Calculated properties

MgZnAl4O8 (space group F-43m) by PBEsol => shear modulus (Hill average) 101.5 GPa, Young's modulus (Hill average) 260.0 GPa, highest zone-centre vibration of the computed cell 750.1 cm⁻¹, energy of mixing from ZnAl2O4 and MgAl2O4 in the Fd-3m structure -1.759 meV/atom, Poisson's ratio (Hill average) 0.280, longitudinal speed of sound in a polycrystal 9.043 km/s
In4GaAlAs2P4 (space group Cm) by PBE => hole mass (harmonic mean over directions) 0.096 m_e, energy of mixing from In4GaAlAs6 and In4GaAlP6 in the Cm structure 7.329 meV/atom